Within PBE+D3(BJ), CdSn2ZnO4 (P4/nmm) is found to have an a of 3.949 Å, a c of 15.93 Å, a crystal density of 6.407 g/cm^3 and a mean NN distance of 2.155 Å.